Calculated properties

| Crystal | Symmetry | Case | Method | Remark | Result |
|---|---|---|---|---|---|
| gaseous YBr | - | name: yttrium monobromide | binary-encounter-Bethe (BEB) theory on G0W0 levels//ωB97X-D3(BJ) | not checked against measurements | total electron-impact ionization cross section at 50 eV 11.1 Å²; total electron-impact ionization cross section at 70 eV 10.6 Å²; total electron-impact ionization cross section at 100 eV 9.63 Å²; total electron-impact ionization cross section at 200 eV 6.96 Å²; total electron-impact ionization cross section at 500 eV 3.83 Å²; total electron-impact ionization cross section at 1000 eV 2.26 Å² |
| single B adatom on bare CoSi2(111), ending in a Si-Co-Si trilayer | - | - | r2SCAN+rVV10 | this method missed its lab check on barriers; it lies within the top layers, so is no ordinary adatom | hopping diffusion barrier in the easiest direction 1.198 eV |
| HfO2 | Pca21 | Y_Hf-V_O associate, charge +2, spin 1/2, on the O site with 3 Hf at a mean 2.10 Å, about C1 symmetry, nucleus: O with 3 Hf at 2.05 to 2.33 Å and 1 O at 2.30 Å, 2.3 Å from the atom with the most spin | DFT-HSE06 | the electron may be partly the host's own | principal ¹⁷O hyperfine value (smallest in size) 12.4 MHz; principal ¹⁷O hyperfine value (middle in size) 13.5 MHz; principal ¹⁷O hyperfine value (largest in size) -164 MHz; core-polarization part of the isotropic ¹⁷O hyperfine coupling 50.7 MHz |
| ZnTe:Br (F-43m, [Br] = 1.1×10²¹ cm⁻³, 6.25% of the Te sublattice) | - | periodic array of neutral dopants, at the undoped r2SCAN+rVV10 lattice, no spin-orbit coupling | DFT-r2SCAN | not checked against measurements | Fermi level above the conduction band edge (undoped host with as many electrons in rigid bands) 0.693 eV; density of states at the Fermi level (undoped host with as many electrons in rigid bands) 7.2e+21 per eV per cm³ |
| amorphous Ga-Zn-O with Ga:Zn = 2:1 | - | O atom (bonded to 2 Ga and 1 Zn; 3.84 Å from the defect) at an O vacancy holding two H (charge +2; as one H on metal and a hydroxyl; the missing O was bonded to 2 Ga and 2 Zn; nearest metals Ga at 1.9 Å, Zn at 1.9 Å, Ga at 2.4 Å, Zn at 2.5 Å and Zn at 3.3 Å) | LAK on r2SCAN geometries | such values missed their lab check; a learned potential made the glass; the sign means little, as η is near 1 | quadrupole coupling C_Q of ¹⁷O 4.32 MHz |
| HfSiO4 | I41/amd | Pt_i center | DFT-HSE06 | a lower state may be missing; spin-orbit coupling matters here, and is left out; less sure for a partly filled d or f shell; a charge may not be stable; the host's gap may be too narrow; this method missed its lab check | transition level above valence band (+1/0) 3.04 eV; transition level below conduction band (+1/0) 4.20 eV |
| single Ta atom adsorbed on Rh(111) at a biaxial strain of −3% | - | - | r2SCAN+rVV10 | not checked against measurements; the slab's magnetism may be an artefact | hopping diffusion barrier in the easiest direction 0.329 eV |
| amorphous In-Zn-O with In:Zn = 2:1 | - | Zn atom (bonded to 4 O; 3.89 Å from the defect) at interstitial H (charge -1; as H on metal; nearest metals In at 1.8 Å, In at 1.8 Å, In at 3.2 Å, In at 3.5 Å and In at 3.6 Å) | DFT-r2SCAN | such values missed their lab check; a learned potential made the glass; usually not the lowest form at this charge; includes a lasting rearrangement of the glass | quadrupole coupling C_Q of ⁶⁷Zn -24.0 MHz; field-gradient asymmetry η 0.14 |